formula, space group, functional, cell volume per atom [Å³ per atom]
Ga2Sb2TeS3Se2, "P1, triclinic", HISS, 29.8
Li2PdSb, F-43m, HSE06, 15.8